{"formula": "Ti2FeNiSb2", "sg": "R3m, No. 160", "xc": "DFT (r2SCAN)", "computed direct gap Eg,dir with spin-orbit coupling included [eV]": 1.24}
{"formula": "Y2AgZn2", "sg": "C2/m, No. 12", "xc": "DFT (r2SCAN)", "modulus of elasticity in shear [GPa]": 26.1, "Young's modulus [GPa]": 69.6, "Poisson's ratio": 0.34, "calculated density [g/cm³]": 6.30, "bulk modulus (K) [GPa]": 70.3, "A^U": 0.31}
{"formula": "ZrNb2", "sg": "I4/mmm, No. 139", "xc": "DFT (r2SCAN)", "formation energy from the elements [eV atom⁻¹]": 0.1}
{"formula": "cubic RuO4", "xc": "r²SCAN+rVV10", "C11 [GPa]": 34.3, "C12 [GPa]": 8.4, "C44 [GPa]": 11.6}